First-principles data

pyrochlore Hf₂Y₂O₇ / r2SCAN+SOC / r²SCAN energy gap with spin-orbit interaction: 3.69 eV
CuPSe3 in P42/mnm / r2SCAN+SOC / r²SCAN energy gap with spin-orbit interaction: 0.80 eV